At the r2SCAN+rVV10 level, a Y atom (bonded to 15 C, and to O of the surface) of intact adsorbed Y(EtCp)3 on α-cristobalite SiO2(101) surface with 4.9 single silanol groups per nm² (adsorbed at an areal density of 0.61/nm²) shows a distance from Y to its nearest bonded C neighbour of 2.66 angstrom, a maximum bond distance r_max(Y–C) of 2.88 angstrom, an Y–O(surf) bond length of 2.49 angstrom and a z − z(top heavy atom of the adsorbate-free surface) of 2.4 angstrom.